Calculated properties

[r²SCAN] tetragonal ReSiO4 in I4_1md, #109: largest altermagnetic band splitting = 0.81 eV, avg. altermagnetic splitting ΔE_avg = 0.140 eV, stabilization energy of the best altermagnetic state over the best non-altermagnetic state = 32.6 meV per magnetic atom
[r²SCAN] orthorhombic Ca2VCo2Ge5 in Ibam, #72: net magnetic moment μ = 0.00 μB/atom
[r²SCAN] La3PbB in Pm-3m: net magnetic moment μ = 0.00 μB/atom
[r²SCAN+rVV10] tetragonal Gd2ZnSb4 in P-4m2, #115: atomic volume = 26.2 A^3/atom
[r²SCAN] triclinic Sc2Fe in P-1, #2 (remark: the magnetic order is undecided): largest local moment = 2.31 μ_B, saturation magnetization = 0.00 T, Fermi-level spin polarization magnitude = 0.0 %, energy gain of the FM state over the most stable alternative spin configuration = -3.9 meV per magnetic atom
[PBE0] SrTiF6 in Fm-3m: atomic volume = 19.7 A^3/atom
[r²SCAN+rVV10] rhombohedral PaCI in R-3m, #166: enthalpy of formation = -0.89 eV atom⁻¹
[diffusion Monte Carlo on cohesion (with LDA's fixed nodes)] tetragonal BeSi4As2 in I4_1/amd, #141: cohesive energy E_coh from diffusion quantum Monte Carlo = 4.13 eV atom⁻¹
[r²SCAN] Ba3Nb4O12 in Im-3m: D_calc = 6.09 g/cm3, decomposition energy ΔEd (compound minus competing phases) = 11 meV/atom, atomization energy per atom = 6.58 eV atom⁻¹, density of states at the Fermi level = 0.19 per eV per atom
[r²SCAN] monoclinic NaAgO2 in C2/c, #15: enthalpy of formation = -0.73 eV atom⁻¹
[r²SCAN+rVV10] monoclinic Si2H4O(OH)Cl in P2_1, #4: enthalpy of formation = -1.00 eV atom⁻¹
[r²SCAN] tetragonal Mg2Pd4AlSb in P4/mmm, #123: enthalpy of formation = -0.71 eV atom⁻¹
[GGA-PBE] cubic LaRh4P12 in Im-3, #204: D_calc = 5.70 g/cm3, decomposition energy ΔEd (compound minus competing phases) = 76 meV/atom, atomization energy per atom = 4.72 eV atom⁻¹, density of states at the Fermi level = 0.69 per eV per atom
[r²SCAN] orthorhombic CeNiOs2B2 in Cmmm, #65: net magnetic moment μ = 0.00 μB/atom
[r²SCAN+U] Ni2Al2O5 in C2/m: largest local moment = 1.66 μ_B, saturation magnetization = 0.00 T, energy gain of the FM state over the most stable alternative spin configuration = -48 meV per magnetic atom
[r²SCANh] monoclinic NaLi2BeAlS4 in P2_1, #4: net magnetic moment μ = 0.00 μB/atom
[r²SCAN] rhombohedral AgMn3CrSe5 in R3m, #160: D_calc = 5.10 g/cm3, decomposition energy ΔEd (compound minus competing phases) = 55 meV/atom, atomization energy per atom = 3.62 eV atom⁻¹
[GGA-PBE] MgCu2-type PrOs2: modulus of rigidity = 21 GPa, Young's modulus (Y) = 60 GPa
[r²SCAN+rVV10] Tl3Bi2O4I3 in P4/mmm: enthalpy of formation = -0.97 eV atom⁻¹
[r²SCAN] orthorhombic Ce2NCl3 in Ibam, #72: D_calc = 4.62 g/cm3, decomposition energy ΔEd (compound minus competing phases) = -50 meV/atom, atomization energy per atom = 5.25 eV atom⁻¹
[r²SCAN+U] tetragonal ZnFeI2F2 in I4_122, #98: D_calc = 5.30 g/cm3, decomposition energy ΔEd (compound minus competing phases) = 165 meV/atom
[PBE, from the elastic constants] hexagonal Gd2RuAl3 in P6_3/mmc, #194: polycrystalline longitudinal sound velocity = 4.93 km/s, shear-wave speed in the polycrystal = 2.87 km/s, Debye temperature θD calculated from elastic constants = 350 K
[r²SCAN] monoclinic NiPdF4 in P2_1/c, #14: calculated direct band gap = 1.79 eV
[HSE06] NaFeO3 in Pmc21: atomic volume = 12.3 A^3/atom